DFT results

α-cristobalite SiO2(101) slab with single (Q3) silanols at a coverage of 4.9 nm⁻², Hf atom (in Cl3H2HfO3Sn; bonded to 2 O and 3 Cl) of the adsorbed product of the step Sn-O-H* + HfCl4 → Sn-O-HfCl3* + HCl (earlier: SnCl4 binds at O-H and loses Cl as HCl, then H2O replaces the grafted group's Cl with OH, releasing HCl (three times)), adsorbed at an areal density of 0.61/nm² by HSE06 ΔSCF on r2SCAN+rVV10 geometries (remark: its lab check passed, but had no case like this; its calibration, in a metal, may not carry over; the product may have lower forms; less sure for a transition metal in a compound) => E_B(Hf 4f7/2) (adsorbate-free surface E_vac = 0, calibrated to one experimental line) 23.11 eV
clean Si(001)-(2×1) surface with one Ge substituted just below the reaction site, reaction PH3(g) → PH2* + H* (dissociative adsorption) at the two atoms of one dimer (bare Si and bare Si), slab model with a 2.36 nm² lateral cell by RPBE//r2SCAN+rVV10 (remark: r2SCAN+rVV10 missed its lab check on barriers) => surface reaction barrier from the adsorbed reactant, E_act 0.67 eV, saddle-point energy relative to the separated reactants -0.05 eV, E_a,rev 1.70 eV
β-Si3N4, B_Si–Vac_N complex, charge +1, spin 1/2, on the N site with 3 Si at a mean 1.73 Å, about Cs symmetry, nucleus: Si with 4 N at 1.72 to 1.75 Å, 2.98 Å from the atom with the most spin, mean of 2 alike by HSE06 (remark: this charge is never the stable one; the isotropic part lacks core polarization) => smallest-magnitude principal value of the ²⁹Si hyperfine tensor -7.06 MHz, median-magnitude eigenvalue of A(²⁹Si) -7.23 MHz, largest-magnitude principal component of A(²⁹Si) -8.62 MHz
the aqueous reaction HCl + Si(OH)3(OSiF(OH)2) → SiFCl(OH)2 + Si(OH)4, undissociated molecules at 1 mol/L in pure water, no explicit solvent by r2SCAN-D4/SMD//B3LYP-D4 (remark: checked against only a few measurements) => change in Gibbs energy on reaction at 25 °C 17.5 kJ/mol
H3O⁺-assisted hydrolysis of Ga(OH)2(H2O)–PH2 (a cluster mimicking GaP) at the Ga–P bond in water, reactants plus 3 explicit H2O, etchant conc. 1 M, hydrolysis route by PBE0-D3(BJ)/SMD//B3LYP-D4 (remark: this method missed its lab check; includes the metal's uptake of water; the metal may hold too few waters) => G(reactant complex) − G(separated reactants) at 25 °C -20.0 kJ/mol, relative Gibbs free energy of transition state 1 (H transfer, 25 °C, separated reactants = 0) 34.6 kJ/mol, free energy of the intermediate with respect to the isolated reactants at 25 °C (bond unbroken, no new group on the metal center except water) -1.4 kJ/mol, relative Gibbs energy of the post-reaction complex (25 °C, separated reactants as zero) -11.0 kJ/mol
SrAlGe (P-6m2), r2SCAN structure by HSE06 (remark: the lattice has imaginary phonons at 295 K in one or more functionals) => specific Sharvin conductance, (0001) plane 0.305 ×10¹⁵ S/m², specific Sharvin conductance, (10-10) plane 0.407 ×10¹⁵ S/m², specific Sharvin conductance, (11-20) plane 0.404 ×10¹⁵ S/m², specific Sharvin conductance, (10-11) plane 0.380 ×10¹⁵ S/m²
gaseous GeH2(PH3), name: dihydrido(phosphine)germanium by binary-encounter-Bethe (BEB) theory on Hartree-Fock orbitals with an ωB97M-V threshold (remark: not checked against measurements) => total EI cross section (10 eV) 0.623 Å², total EI cross section (12 eV) 1.45 Å², total EI cross section (15 eV) 3.03 Å², total EI cross section (20 eV) 5.37 Å², total EI cross section (30 eV) 8.24 Å², total EI cross section (50 eV) 9.80 Å²
bare NiSi(010), in the setting Pnma, whose b is the shortest axis, surface Ni atom (bonded to 4 Si, and to Cl and Ta of the adsorbate; 0.3 Å above the adsorbate-free surface's top heavy atom) beside intact adsorbed TaCl5, coverage 0.89 per nm² by r2SCAN+rVV10 (remark: the thin slab distorts; the surface is metastable, as it has a lower form; at best metastable, as a reacted form is lower) => shortest Ni-Si bond distance 2.26 angstrom, longest Ni–Si bond length 2.40 angstrom, d(Ni–Cl_ads) 2.26 angstrom, d(Ni–Ta_ads) 2.92 angstrom
the reaction CHCNCH* → CHNCC* + H* on Al/Co-terminated CoAl(110) by harmonic transition-state theory on r2SCAN+rVV10//rev-vdW-DF2 (remark: the same calculation in rev-vdW-DF2 missed its lab check on barriers; the slab's lower magnetic state isn't used) => lg(k_fwd/s⁻¹) at 200 °C 1.5, lg(k_fwd/s⁻¹) at 300 °C 3.6, lg(k_fwd/s⁻¹) at 400 °C 5.1, log10 of the reverse rate coefficient in s⁻¹ per surface site at 300 °C, for unit coverages of the reacting species 4.9
outward migration of oxygen at Ir(111), subsurface (up to 2.15 Å deep) → surface, most stable site of each, for the weakest-bound O at 5.2 atoms/nm² (3/cell), others still adsorbed by r2SCAN+rVV10 on rescaled rev-vdW-DF2 geometries (remark: not checked against measurements) => overall electronic energy barrier (w/o ZPVE) 0.36 eV
the reaction CHCHCHCHC* → CHCHCHC* + CH* on Ru/Si-terminated CsCl-type RuSi(110) by rev-vdW-DF2 (remark: this method missed its lab check; the surface itself rearranges) => activation barrier relative to the adsorbed reactant 1.14 eV
Hf0.5Zr0.5O2 in the tetragonal P42/nmc structure with Cd replacing 9.38% of the cations, charge-balanced by vacancies on 4.69% of the O sites, cell and ions relaxed to zero stress, single Zr15Hf14Cd3O61 SQS cell by HSE06 (remark: not checked against measurements; the tetragonal cell is distorted, and is tetragonal only on average) => minimum pseudocubic lattice parameter 5.104 angstrom, pseudocubic lattice parameter b_pc, with a_pc ≤ b_pc ≤ c_pc 5.114 angstrom, long-axis lattice parameter of the pseudocubic cell 5.134 angstrom
gas-phase dissociative electron attachment e⁻ + GaF3(NCMe) → GaF3⁻ + MeCN, NCMe: acetonitrile by r2SCAN-D4//ωB97X-D3(BJ) (remark: not checked against measurements) => 0 K thermochemical limit for the reaction -0.74 eV
ZnInGaO4 (No. 160), B_Ga center, 1×10²⁰ cm⁻³ of off-center boron in the +2 charge state, ordered host model, no scattering by free electrons or holes, mean over crystal directions by HSE06 (partly with r2SCAN force constants) + T-matrix and Boltzmann transport (remark: the same calculation in r2SCAN missed its lab check on dopants that give free carriers; the defect's scattering is probably a little low; the real, disordered material conducts heat much less well) => lattice contribution to the thermal conductivity at 200 K 23.6 W/m-K, lattice contribution to the thermal conductivity at 400 K 12.4 W/m-K, lattice contribution to the thermal conductivity at 600 K 8.59 W/m-K
a-HfO2 with an OH site density of 6.7 sites/nm², reaction OH* + AcOH → OAc* + H2O (AcOH = acetic acid), 1.19 nm² of surface per supercell by r2SCAN+rVV10 (remark: one patch of a glass that a learned potential made) => partial charge of the reacting H atom at the transition state from Bader analysis 0.64 e
H2O adsorbate on Cu(111) by optB88-vdW//rev-vdW-DF2 (remark: the same calculation in rev-vdW-DF2 missed its lab check on binding energies) => adsorption Gibbs free energy ΔG_ads(T, p) at T = 200 °C and p = 10 Pa, harmonic approximation 0.68 eV, adsorption Gibbs free energy ΔG_ads(T, p) at T = 300 °C and p = 10 Pa, harmonic approximation 0.87 eV, adsorption Gibbs free energy ΔG_ads(T, p) at T = 400 °C and p = 10 Pa, harmonic approximation 1.06 eV